Simulation summary

Cu (111), slab thickness = 10.3 Å; PW91; density of states within about 0.2 eV of the Fermi energy: 0.315 states/eV per atom
Ga2InN3 [P-3m1], O_i^{0}, 24-atom supercell, referenced to the pure elements; GGA-PBEsol; defect formation enthalpy ΔHf: 1.05 eV
HfTi3Si8 [C2], Al substituting for Si (next to 2 Hf, 6 Si and 4 Ti), 1 in 24; GGA-PBE; density of states within about 0.4 eV of the Fermi energy: 0.264 states/eV per atom
TaSi3C4 [Cm], V_C^{0} (site 3 of 4), 24-atom supercell, referenced to the pure elements; GGA-PBEsol; defect formation enthalpy ΔHf: -0.70 eV
1T-PtSe2 [P-3m1], under -2% of biaxial strain in the (0001) plane; PBE+D3(BJ); lattice parameter a: 3.696 angstrom; cell length c: 4.963 angstrom; vs experimental value: unstrained PtSe2 (trigonal, C6, P-3m1): a = 3.724, c = 5.062 Å
PtNi6 [C2/m]; PET-OMat-S (machine-learned potential); ΔEf: -0.02 eV atom⁻¹
TaW2MoN4 [P3m1]; GGA-PBE; density of states within about 0.4 eV of the Fermi energy: 0.659 states/eV per atom
PtPdSi [F-43m], Si_i^{0}, 24-atom host supercell; GGA-PBE; density of states within about 0.4 eV of the Fermi energy: 0.503 states/eV per atom
Hf3S4Se2, V_Se^{0} (site 2 of 2) in a sheet, 27-atom supercell, referenced to the pure elements; GGA-PBEsol (remark: doubtful: it includes the strain energy of another functional's geometry); defect formation enthalpy ΔHf: 3.34 eV
Ca2MgCdSi4O12 [C2]; GGA-PBEsol (remark: doubtful: it includes the strain energy of another functional's geometry); formation energy referenced to the C2/c phases of CaMgSi2O6 and CaCdSi2O6: 5.036 meV atom⁻¹
InGaAs2 (11-20) [P3m1], slab thickness = 4.2 Å; GGA-PBE; average nearest-neighbor distance ⟨dNN⟩: 2.483 angstrom; geometric slab thickness excluding atomic radii: 2.802 angstrom; shortest interatomic distance: 2.435 angstrom
Ga5P2As2Sb (11-20) [R3m], slab thickness = 6.1 Å; GGA-PBE; electron affinity: 4.69 eV
PrCoMnSi2 [I-4m2]; PET-OMat-S (machine-learned potential); ΔEf: -0.64 eV atom⁻¹
MgPd5P [P4/mmm], Cd_Mg, 1 of 4 replaced; GGA-PBEsol; ΔE_sub: 0.96 eV
In6SbAs2P3 (10-10) [P31m], slab thickness = 13.0 Å; r2SCAN+D3(BJ); E_vac − E_VBM: 5.15 eV
hexagonal La2O2S (11-20), slab thickness = 4.1 Å; optB86b-vdW; electron affinity: 2.15 eV